Simulation summary

Within EAM (force field), Co₂Ag₃Cu₃ (R3̄m) is found to have a C44 of 34.19 GPa and a Poisson's ratio (Voigt–Reuss–Hill average) of 0.367.
Within r2SCAN+D4, the (100) surface plane of MgAgCu₂ (I4̄m2) (5.8 Å thick) is found to have a density of states within about 0.2 eV of the Fermi energy of 0.345 states/eV per atom.